| Formula | Symmetry | Theory | Bulk modulus [GPa] |
|---|---|---|---|
| ordered Ga<sub>0.5</sub>In<sub>0.5</sub>Bi | No. 40 | PET-OMAD-S (machine-learned potential) | 37 |